Calculated properties

## a Ti vacancy in a stack of orthorhombic Hf0.5Zr0.5O2 between TiN(111) electrodes, in the electrode's outer plane at interface 1, at a site bonded to 3 N + 1 O + 1 Zr, 6.3×10¹³ per cm²
LAK results
remark: one site in one model; the defect moves or rebonds away from this site; includes another atom's leaving its site; includes a wider rearrangement of the stack; far spins add noise; not checked against measurements
formation energy at the electrode's Fermi level (against hcp Ti): 1.18 eV

## gas-phase reaction Lu(OiPr)3 → Lu(OH)(OiPr)2 + propene
r²SCAN-D4//PBE0-D3(BJ) results
remark: not checked against measurements
enthalpy change of the reaction at 298 K: 67.8 kJ/mol

## 4H-silicon carbide, migration of the P_Si–Vac_Si pair, path: the lowest for long-range travel within one plane, charge -2
DFT (PBEsol) results
remark: a rival form or path lies close; the supercell may bias an open shell's anisotropy; not checked against measurements
minimum eigenvalue of ΔPij = Pij(saddle) − ⟨Pij(ground state)⟩, averaged over orientations, P being the elastic dipole tensor (positive for expansion): -13.0 eV
intermediate principal component of the activation elastic dipole, saddle point minus orientation-averaged ground state (positive if it expands the crystal): -1.8 eV
highest principal value of the activation elastic dipole tensor (saddle point minus orientation-averaged ground state, positive for expansion): 9.1 eV

## diffusion of O along the (10-13)[1-210] symmetric tilt GB in hcp Ru
DFT (PBEsol) results
remark: the same calculation in r2SCAN missed its lab check
energy of substitutional O above the most favourable O configuration there: 0.52 eV
relative energy of interstitial O, referenced to the most stable O state there: 0.00 eV

## TaPd2 (Immm, no. 71), (101) surface orientation, in-plane transport direction orthogonal to [010], no grain boundaries, purely diffuse surface scattering
r²SCAN + a Boltzmann size-effect model results
remark: not checked against measurements; its bulk resistivity comes from a calculation that missed its lab check
electrical resistivity at T = 295 K for a square cross-section interconnect line with 5 nm width: 76.1 micro-ohm cm
electrical resistivity at T = 295 K for a square cross-section interconnect line with 10 nm width: 52.5 micro-ohm cm
electrical resistivity at T = 295 K for a square cross-section interconnect line with 20 nm width: 40.1 micro-ohm cm

## the gas-phase dissociative electron attachment e⁻ + Nb(SH)3 → Nb(SH)2⁻ + SH
ωB97M-V//ωB97X-D3(BJ) results
remark: not checked against measurements; a ground state's spin is unsure; the neutral has a lower form
0 K thermochemical limit for the reaction: 2.07 eV

## clean Co(0001), C atom (in C4H4S; bonded to H and 2 C, and to Co of the surface; C-C 1.43 to 1.45 Å, C-surface Co 2.30 Å) of reacted thiophene (rearranged), 1.19 nm⁻² coverage
r²SCAN ΔSCF on r²SCAN+rVV10 geometries results
remark: not checked against measurements; other products may be lower
core-level C 1s binding-energy shift (relative to C bonded to H and 2 C in gaseous thiophene, after adding the adsorbate-free surface's work function): -0.91 eV
initial-state part of the C 1s shift (relative to C bonded to H and 2 C in gaseous thiophene, after adding the adsorbate-free surface's work function): 2.21 eV
final-state (screening) part of the C 1s shift (relative to C bonded to H and 2 C in gaseous thiophene, after adding the adsorbate-free surface's work function): -3.12 eV

## bixbyite indium(III) oxide (Ia-3, no. 206), point defect Ca_In, charge +1, spin 1, on the In site with 6 O at a mean 2.18 Å, about Ci symmetry, nucleus: In with 6 O at 2.12 to 2.32 Å, 4.81 Å from the atom with the most spin, mean of 2 alike
r²SCAN on HSE06 geometries results
remark: a lower, rearranged state exists
¹¹⁵In nuclear quadrupole coupling constant: -88.2 MHz
Voronoi atomic spin population ρ: 0.000 electrons

## the reaction Ni(acac)2* → Ni(acac)* + acac* on Al/Ni-terminated NiAl(110) precovered with 12.2 Al per nm², 1.64 nm² cell, acac: acetylacetonate
rev-vdW-DF2 results
remark: the barrier may be far too high, as the path may not begin at the reactant's lowest pose; the saddle has no imaginary mode on a rigid slab; the saddle is mainly another motion than the bond's breaking
transition-state Ni–O bond length for the bond being broken: 2.01 Å
q_Bader(ads) at the TS: -3.00 e
zero-point energy correction to the forward activation energy: 0.01 eV

## wurtzite GaN (P63mc), N on Ga's site, charge +3, spin 1/2, about Cs symmetry, nucleus: Ga with 4 N at 1.94 to 1.96 Å, 4.73 Å from the atom with the most spin, mean of 2 alike
hybrid DFT (HSE06) results
remark: the isotropic part lacks core polarization
⁶⁹Ga isotropic hyperfine coupling: 2.35 MHz
axial hyperfine coupling constant b of ⁶⁹Ga (with A∥ = a + 2b): 2.19 MHz

## amorphous In-Ga mixed oxide with a molar In-to-Ga ratio of 1:5, O atom (bonded to 3 Ga; 2.90 Å from the defect) at interstitial H (charge -1; as H on metal; nearest metals Ga at 1.7 Å, Ga at 1.8 Å, Ga at 2.3 Å, Ga at 2.8 Å and In at 3.3 Å)
LAK on r²SCAN geometries results
remark: such values missed their lab check; a learned potential made the glass; usually not the lowest form at this charge
¹⁷O NMR quadrupolar coupling parameter C_Q: 4.36 MHz

## 2-atom Ag cluster on the Al(111) surface, most favorable adsorption geometry found, cluster unreacted with the surface
RPBE results
remark: the same calculation in r2SCAN+rVV10 missed its lab check
energy gain per atom on clustering of isolated adatoms (positive if clustering is favorable): 0.09 eV
ΔE for detaching one adatom to infinite separation on the surface: 0.18 eV
E/atom above the bulk metal: 0.17 eV
cluster binding energy per atom with respect to atoms in vacuum (> 0 if bound): 1.85 eV